Calculated properties

Task: estimate the RPBE on rescaled r2SCAN geometries result for a free-standing 0.74 nm thick (100) film of Ni2Si (Pnma) (18 atomic layers, both faces Ni-terminated and cut 0.63 Å above the next Ni layer, 300 K, current along [001]) (remark: not checked against measurements).
Answer: ballistic electrical conductance per unit transverse length 5.02 G₀/nm, area-normalized ballistic conductance 0.515 ×10¹⁵ S/m², ballistic conductance per unit area relative to bulk 0.874 and bulk-normalized conductivity (CRTA, same τ as bulk) 0.589